Computed values

According to HSE06-D3(BJ) on r²SCAN+rVV10 geometries, a single CH4 molecule on freestanding monolayer h-BN with a pore formed by removing one N atom and its three neighbors and replacing the 6 edge atoms with O (remark: r2SCAN+rVV10 missed its lab check on the few such cases measured; partly strain, at r2SCAN+rVV10's lattice constant) has an energy relative to the free gas (at the transition state for passing through) of 1.98 eV and a barrier to pass through the sheet from its physisorption well of 2.13 eV.